First-principles data

NiTa5 (No. 65)
functional: r2SCAN
heat of formation: 0.01 eV/atom

Hg2MgTe3 (No. 9)
functional: r2SCAN
B_0: 39 GPa

Nb5W (Cmmm)
functional: PET-OMat-S (machine-learned potential)
atomic volume: 17.9 Å³/atom

MnO3Zr (No. 161)
functional: r2SCAN
remark: doubtful
m_h* (harmonic average over directions): 5.831 m_e

Mn5SeTe4 (No. 119), no spin
functional: LDA
remark: doubtful: it includes the strain energy of another functional's geometry
E − E_FM (FM-initialized reference): 241.8 meV per Mn atom

CaO6SeTi (No. 149), on the lattice of CaGeSeO6
functional: r2SCAN
average distance from each atom to its closest neighbor: 1.869 angstrom
mean bond length between the Ti site and its 6 nearest neighbours: 1.934 angstrom

Se3Te2 (Cc), +1.2% biaxial strain in the (001) plane
functional: r2SCAN+D3(BJ)
m_h* (harmonic average over directions): 0.839 m_e

Fe2NiPtSn4V4 (No. 82)
functional: PBEsol
remark: doubtful
effective mass of electrons: 0.46 m_e

C5H10CdN4O4S2 (No. 19), at 2 GPa
functional: r2SCAN+D3(BJ)
effective mass of electrons: 3.11 m_e

Sr2NbN3 (C2/c), +2% biaxial strain in the (001) plane, other dimensions held
functional: PBEsol
remark: doubtful
effective mass of electrons: 2.27 m_e

Fe5Sn (No. 164), -1.5% biaxial strain in the (0001) plane
functional: PET-OMat-S (machine-learned potential)
atomic volume: 12.7 Å³/atom

Mg2SnSe4 (I-42m)
functional: WC
m_h* (harmonic average over directions): 0.531 m_e